Calculated properties

Nb6YKF18 in No. 146
functional: r2SCAN meta-GGA
average volume per atom: 16 A^3/atom

UAgBr5 in No. 15
functional: r2SCAN+rVV10
average volume per atom: 32 A^3/atom